Computed values

Crystal  Space group  System  Theory  Remark  Electron effective mass m* [m₀]
ZrO2  Pnma  at 3 GPa  DFT (PBEsol)  -  0.72
tetragonal KAgC₂  P4₂/mmc  -  DFT (PBEsol)  -  0.34
C10H6Se2  P-1  on the lattice of C10H6S2  r2SCAN+D3(BJ)  -  1.29
LiBaSrO6At  F-43m  -  DFT (PBEsol)  -  0.46
tetragonal NaAlSiO₄  I-4  -  DFT (PBEsol)  -  0.48
orthorhombic nitrous oxide (N₂O)  Pnma  8 GPa  HSE06+D3  -  1.64
SiH4  I-43m  -  r2SCAN+rVV10  -  0.85
Rb2LiAuH6  I4/mmm  -1% uniaxial strain along [100]  GLLB-SC  doubtful  1.27
Al6Se5S  P3m1  -1.5% biaxial strain in the (0001) plane  r2SCAN+D3(BJ)  -  0.50
MgAg2TiSe4  I-4  -  HSE06 hybrid DFT  doubtful  0.98
cubic cesium tantalate  -  -  r2SCAN meta-GGA  -  0.43
trigonal ordered Al₀.₅Ga₀.₅N  P3m1  uniaxial strain ε = +2.4% along [11-20]  r2SCAN meta-GGA  -  0.25